DFT results

Compound & Symmetry & System & measured & Method & E$_{f}$ [eV atom⁻¹] \\
\hline
Rh$_{2}$NiGe & Fm-3m & - & - & r2SCAN & -0.3 \\
Sr$_{2}$Th$_{8}$Co$_{5}$Ni$_{3}$ & Pmm2 & no spin & - & r²SCAN+rVV10 & -0.2 \\
LaMg$_{2}$Ni & Cmcm & - & - & r2SCAN & -0.2 \\
Pb3TiO6 & R3 & - & - & rev-vdW-DF2 & -1.7 \\
PdAu$_{2}$TiO$_{6}$ & C2/m & - & - & rev-vdW-DF2 & -1.0 \\
Rb$_{2}$SnTeO$_{6}$ & P-1 & - & - & r2SCAN & -1.6 \\
ordered Mg$_{0.5}$Zn$_{0.5}$O & P3m1 & - & - & r2SCAN & -2.3 \\
FeCoP2 & Pmn21 & - & - & r2SCAN & -0.5 \\
L10 TaIr & - & - & - & PBE & -0.6 \\
RbI$_{7}$ & Pc & - & - & r²SCAN+rVV10 & -0.4 \\
NdIrSi & I4$_{1}$md & - & - & r2SCAN & -1.0 \\
pyrite iron disulphide & - & - & formation enthalpy = -171.5 kJ/mol (pyrite, 298.15 K) & r²SCAN+rVV10 & -0.6 \\